When an O atom (bonded to 1 In and 2 Ga; 3.48 Å from the defect) at an O vacancy (charge 0; the missing O was bonded to 1 In and 1 Ga; nearest metals In at 1.6 Å, Ga at 1.6 Å, In at 3.2 Å, Zn at 3.6 Å and Ga at 3.8 Å) in amorphous InGaZnO4 of low density (4.75 g/cm³) is calculated with DFT-r2SCAN (remark: not checked against measurements; a learned potential made the glass; with the core hole its sign may differ), the initial-state contribution to the O 1s binding energy shift from the average over O atoms in the defect-free film is -0.04 eV and the O 1s binding energy shift in the initial-state approximation, relative to the same atom without the defect is -0.14 eV.